Computed values

Task: estimate the HSE06 result for Ir4Sb3AsSe4 (space group R3).
Answer: theoretical band gap 1.6 eV

Q: What does r2SCAN give for Ta2Nb (space group P4/nmm)?
A: The min. optical phonon freq. at Γ (imag. as negative) is 52.58 1/cm.